First-principles data

A chlorine–phosphorus defect pair (Cl_C–P_C) in 4H-CSi (4H polytype, charge -1, C1 symmetry) was studied in PBEsol at r2SCAN's lattice, where its mean distance from P to 4 Si neighbours (for the defect's P) equals 2.128 Å.